First-principles data

| crystal | space group | method | remark | result |
|---|---|---|---|---|
| MnNi2 | Fd-3m | DFT (PBEsol) | not the ground state | lowest optical phonon at the zone centre (negative if imaginary) 41.96 cm⁻¹ |
| BiSc3S2Te4 | R3m, No. 160 | HISS | - | computed smallest direct gap 1.996 eV |